Computed values

formula  case  method  remark  result
amorphous 1:2:1 indium-gallium-zinc oxide  O atom (bonded to 2 In and 1 Ga; 2.96 Å from the defect) at interstitial H (charge -1; as H on metal; nearest metals In at 1.7 Å, Ga at 1.8 Å, Ga at 2.5 Å, Zn at 3.1 Å and Ga at 3.4 Å)  HSE06 on r2SCAN geometries  such values missed their lab check; a learned potential made the glass; usually not the lowest form at this charge; includes a lasting rearrangement of the glass  ¹⁷O QCC (C_Q) 5.06 MHz
amorphous indium gallium oxide with an atomic In:Ga ratio of 1:1  O atom (neighbours Ga at 1.85 Å (which has 5 O), In at 2.19 Å (3 O), In at 2.27 Å (5 O), In at 2.33 Å (6 O); 2.75 Å from the defect) at an O vacancy holding one H (charge +1; as H on metal; the missing O was bonded to 3 In and 1 Ga; nearest metals In at 2.5 Å, In at 2.5 Å, In at 2.7 Å, Ga at 2.7 Å and In at 3.0 Å)  HSE06 on r2SCAN geometries  such values missed their lab check; a learned potential made the glass; includes a lasting rearrangement of the glass  ¹⁷O QCC (C_Q) 2.51 MHz; quadrupolar asymmetry 0.88
low-density amorphous structure of InGaZnO4 at 4.75 grams per cubic centimetre  O atom (bonded to 1 In, 1 Ga and 1 Zn; 3.31 Å from the defect) at an O vacancy with one H 4.3 Å away (charge +1; as H on metal; the missing O was bonded to 2 In and 1 Ga; the metals nearest to the vacant site are Ga at 1.9 Å, In at 2.4 Å, In at 2.9 Å, Zn at 3.3 Å and Zn at 4.0 Å)  DFT-r2SCAN  such values missed their lab check; a learned potential made the glass  ¹⁷O QCC (C_Q) 5.75 MHz; quadrupolar asymmetry 0.82
amorphous indium gallium oxide with an atomic In:Ga ratio of 1:5  O atom (bonded to 1 In and 2 Ga; 3.80 Å from the defect) at an O vacancy holding one H (charge -1; as H on metal; the missing O was bonded to 1 In and 2 Ga; nearest metals Ga at 1.8 Å, In at 2.1 Å, Ga at 2.1 Å, Ga at 3.4 Å and Ga at 3.6 Å)  LAK on r2SCAN geometries  such values missed their lab check; a learned potential made the glass; metals trap two of the electrons, and in HSE06 such forms are almost never as stable as charge +1  ¹⁷O QCC (C_Q) 4.99 MHz